crystal, system, theory, remark, result
Si(111) surface with each topmost Si atom capped by a single CH3, "etch step (*Si)3Si(CH3) + HF(g) → (*Si)3SiF + CH4(g) (HF replacing CH3), lateral cell size: 1.15 nm²", transition-state theory on HSE06-D3(BJ)//r²SCAN+rVV10, r2SCAN+rVV10 missed its lab check on barriers, "log10 of the rate of crossing the barrier in s⁻¹ (from the gas at 1 Torr, per free site, 25 °C) -30.5; log10 of the rate of crossing the barrier in s⁻¹ (from the gas at 1 Torr, per free site, 250 °C) -16.1; log10 of the rate of crossing the barrier in s⁻¹ (from the gas at 1 Torr, per free site, 600 °C) -8.3; log10 of the rate constant of crossing the barrier in s⁻¹ (from the adsorbed state, 25 °C) -23.5"
α-cristobalite SiO2(101) with 4.9 single silanols per nm², "reaction O-SiMe2(NMe2)* + NH2 → O-SiMe2(NMeCH2)* + NH3 (hydrogen abstraction by a radical; following O-H* + SiMe2(NMe2)2 → O-SiMe2(NMe2)* + HNMe2; the grafted Si is bonded to one O of the surface), 1.63 nm² cell", transition-state theory on RPBE//r²SCAN+rVV10, not checked against measurements; depends on whether the radical takes a hydrogen bond, "log10 of the rate of crossing the barrier in s⁻¹ (from the gas at 1 Torr, per free site, 100 °C) 3.5; log10 of the rate of crossing the barrier in s⁻¹ (from the gas at 1 Torr, per free site, 200 °C) 3.5; log10 of the rate of crossing the barrier in s⁻¹ (from the gas at 1 Torr, per free site, 300 °C) 3.5; log10 of the rate of crossing the barrier in s⁻¹ (from the gas at 1 Torr, per free site, 400 °C) 3.5"